Computed values

When FeIr₅ (Cmmm, No. 65) (ε_[100] = +2.4%, uniaxial) is calculated with r2SCAN meta-GGA, the longest Fe bond length in the first coordination shell is 2.743 Å and the ⟨ε_⊥⟩ is -0.706 %.